Calculations on CdHg₃Zn₃Te₇ (R3m, rhombohedral) with HSE06 yield a lattice parameter a of 4.513 Å and a lattice constant c of 77.60 Å.
Calculations on a Re-on-Sn substitution in L12 Ni3Sn (No. 221) (1 out of 8) with r²SCAN yield a lattice parameter a of 3.674 Å, an average bond length at the dopant site (12 nearest neighbors) of 2.519 Å and a ΔV/V (per-atom volumes) of -1.177 %.
Calculations on In substituting for B in Mg3BN3 (P63/mmc) (1 in 8) with HSE06 yield a lattice parameter a of 3.527 Å, a lattice constant c of 16.46 Å, an average bond length at the dopant site (2 nearest neighbors) of 1.911 Å and a ΔV/V (per-atom volumes) of 2.370 %.
Calculations on Cu_Mo in A15 trimolybdenum silicide (1 in 24) with r²SCAN yield a lattice parameter a of 4.878 Å, an average bond length at the dopant site (14 nearest neighbors) of 2.819 Å and a ΔV/V (per-atom volumes) of -0.424 %.
Calculations on V₂Pd₂C (R3̄m, rhombohedral) with r²SCAN yield a lattice parameter a of 2.854 Å and a lattice constant c of 26.27 Å.
Calculations on Se_As in ZnSnPAs (I2₁2₁2₁, orthorhombic) (1 in 8) with r²SCAN yield a lattice parameter a of 5.760 Å, a unit-cell parameter b of 5.785 Å, a lattice constant c of 11.60 Å, an average bond length at the dopant site (4 nearest neighbors) of 2.634 Å and a ΔV/V (per-atom volumes) of 1.062 %.
With r²SCAN, we obtain for As substituting for Te in Zn3Se2Te (Cc) (16.7% As) a lattice parameter a of 7.107 Å, a unit-cell parameter b of 12.26 Å, a lattice constant c of 7.086 Å, an average bond length at the dopant site (4 nearest neighbors) of 2.400 Å and a ΔV/V (per-atom volumes) of -1.444 %.
Calculations on Pb_Ag in Mg₈LaAg₄ (I4/mmm, tetragonal) (25% Pb) with r²SCAN yield a lattice parameter a of 10.02 Å, a lattice constant c of 5.735 Å, an average bond length at the dopant site (10 nearest neighbors) of 3.033 Å and a ΔV/V (per-atom volumes) of 4.531 %.
With r²SCAN+rVV10, we obtain for I_S (next to 2 Pd and 1 S) in PtPdS₄ (P2₁/c, monoclinic) (3.12% I) a lattice parameter a of 7.957 Å, a unit-cell parameter b of 5.452 Å, a lattice constant c of 5.551 Å, an average bond length at the dopant site (3 nearest neighbors) of 2.678 Å and a ΔV/V (per-atom volumes) of 2.480 %.
With r²SCAN, we obtain for BaAg₂Al₂ (P4/nmm, tetragonal) a lattice parameter a of 4.610 Å and a lattice constant c of 11.19 Å.
With r²SCAN, we obtain for Br_Te (site 2 of 3) in PtPd₃Te₈ (C2/m, monoclinic) (1 in 24) a lattice parameter a of 10.62 Å, a unit-cell parameter b of 8.112 Å, a lattice constant c of 8.784 Å, an average bond length at the dopant site (3 nearest neighbors) of 2.781 Å and a ΔV/V (per-atom volumes) of 0.425 %.
With HSE06, we obtain for Ag_Mg in CaIrO3-type magnesium metasilicate (1 in 12) a lattice parameter a of 2.681 Å, a unit-cell parameter b of 9.164 Å, a lattice constant c of 6.692 Å, an average bond length at the dopant site (8 nearest neighbors) of 2.278 Å and a ΔV/V (per-atom volumes) of 1.651 %.
With r²SCAN, we obtain for Sn substituting for Ge (site 3 of 12) in Ge3Si (Pm) (1 in 24) a lattice parameter a of 6.893 Å, a unit-cell parameter b of 3.979 Å, a lattice constant c of 13.06 Å, an average bond length at the dopant site (4 nearest neighbors) of 2.550 Å and a ΔV/V (per-atom volumes) of 1.597 %.
Calculations on Ga₂AlB₂P₅ (Cm, monoclinic) with r²SCAN yield a lattice parameter a of 12.00 Å, a unit-cell parameter b of 3.564 Å, a lattice constant c of 8.820 Å and a cell angle beta (conventional cell) of 118.9 deg.
Calculations on Au substituting for Pd (5-fold site) in Sr3Pd4Sn7 (P-1) (1 in 8) with r²SCAN yield a lattice parameter a of 4.612 Å, a unit-cell parameter b of 8.968 Å, a lattice constant c of 9.174 Å, an average bond length at the dopant site (5 nearest neighbors) of 2.835 Å and a ΔV/V (per-atom volumes) of 0.753 %.
With r²SCAN, we obtain for Mg_Nb in rhombohedral potassium niobium oxide (R3m, rhombohedral) (25% Mg) a lattice parameter a of 5.660 Å, a lattice constant c of 7.085 Å, an average bond length at the dopant site (6 nearest neighbors) of 2.044 Å and a ΔV/V (per-atom volumes) of 0.729 %.
With r²SCAN, we obtain for Mg₄ZrNb₃N₈ (R3̄m, rhombohedral) a lattice parameter a of 6.185 Å and a lattice constant c of 15.45 Å.
Calculations on U₃Pt₃Sn₄ (I4̄3d, cubic) with PBEsol (remark: not the ground state) yield a lattice parameter a of 9.546 Å.
With r²SCAN+D3(BJ), we obtain for NbMoSe3Te (Imm2) a lattice parameter a of 3.438 Å, a unit-cell parameter b of 26.46 Å, a lattice constant c of 5.952 Å, a mass per unit volume of 6.789 g/cm³, an average nearest-neighbor distance of 2.591 Å and a mean Nb–neighbor distance (6 nearest neighbors) of 2.592 Å.
With r²SCAN, we obtain for Bi₂O₃ (bismuth trioxide) (Pbcn, orthorhombic) a lattice parameter a of 12.10 Å, a unit-cell parameter b of 5.281 Å and a lattice constant c of 5.511 Å.
With r²SCAN, we obtain for Ca_La in MgLaIr₂Ge₂ (P3̄m1, trigonal) (1 in 6) a lattice parameter a of 4.312 Å, a lattice constant c of 6.988 Å, an average bond length at the dopant site (14 nearest neighbors) of 3.351 Å and a ΔV/V (per-atom volumes) of -0.502 %.
With r²SCAN, we obtain for ScPtPdIn (F-43m) a lattice parameter a of 6.535 Å, a mass per unit volume of 10.98 g/cm³, an average nearest-neighbor distance of 2.830 Å and a minimum interatomic distance of 2.830 Å.
With r²SCAN, we obtain for Ge substituting for As in Ba4As (Pm-3m) (25% Ge) a lattice parameter a of 6.579 Å, an average bond length at the dopant site (6 nearest neighbors) of 3.304 Å and a ΔV/V (per-atom volumes) of 0.665 %.
Calculations on Pb substituting for Ti in Ti6O (C2/m) (1 in 24) with r²SCAN yield a lattice parameter a of 5.078 Å, a unit-cell parameter b of 8.981 Å, a lattice constant c of 4.762 Å, an average distance from the dopant site to its nearest neighbor of 2.598 Å and a ΔV/V (per-atom volumes) of 1.804 %.
Calculations on Co_Cu in Cu₂CrGaO₄ (C2/m, monoclinic) (1 in 8) with r²SCAN yield a lattice parameter a of 5.115 Å, a unit-cell parameter b of 2.975 Å, a lattice constant c of 11.44 Å, an average bond length at the dopant site (2 nearest neighbors) of 1.851 Å and a ΔV/V (per-atom volumes) of 0.183 %.
Calculations on Ge substituting for N in CdCN2 (R-3m) (3.85% Ge) with r²SCAN yield a lattice parameter a of 3.603 Å, a lattice constant c of 14.69 Å, an average distance from the dopant site to its nearest neighbor of 1.845 Å and a ΔV/V (per-atom volumes) of 4.185 %.
Calculations on HfFe₂Ge (Fm3̄m, cubic) with r²SCAN yield a lattice parameter a of 5.933 Å.
Calculations on a (0001) film of Au3Sb2 (about 8 Å thick) with PBEsol yield a lattice parameter a of 3.860 Å, an average nearest-neighbor distance of 2.744 Å and a vertical distance between the top and bottom atoms of 6.637 Å.
Calculations on Tl₃ClBr₂ (C2/m, monoclinic) with r²SCAN yield a lattice parameter a of 8.092 Å, a unit-cell parameter b of 13.99 Å and a lattice constant c of 4.669 Å.
With r²SCAN, we obtain for Au_Pd (site 1 of 2) in Ni3Ti-type TiPd₃ (8.33% Au) a lattice parameter a of 5.518 Å, a lattice constant c of 9.076 Å, an average bond length at the dopant site (12 nearest neighbors) of 2.779 Å and a ΔV/V (per-atom volumes) of 1.235 %.
Calculations on GaAl₃P₂Sb₂ (Cm, monoclinic) with r²SCAN yield a lattice parameter a of 13.59 Å, a unit-cell parameter b of 4.112 Å and a lattice constant c of 7.129 Å.
In experiments on GeAs2Te4 (R-3m), a = 4.083, c = 40.38 Å (trigonal). With r²SCAN+rVV10, we obtain for GeAs2Te4 (R-3m) a lattice parameter a of 4.087 Å and a lattice constant c of 40.42 Å.